DFT results

1. cubic Mo (molybdenum) [Im-3m, No. 229], Si impurity on the (110) surface, unreconstructed vicinal (5 4 -1) surface, steps along [1-11], terrace width 11.5 Å, one Si per 8.1 Å of step length, Si substituting for a step-edge Mo atom: PBEsol (remark: converged only to about 0.04 eV) work function minus that of the bare surface -0.01 eV
2. cubic Cu (copper) [Fm-3m, No. 225], In impurity on the (100) surface, In adsorbed on the terrace of unreconstructed stepped (9 -1 1), with 11.4 Å terraces and step edges parallel to [011], one adatom every 7.6 Å along the step direction: PBEsol (remark: converged only to about 0.04 eV) work function minus that of the bare surface -0.20 eV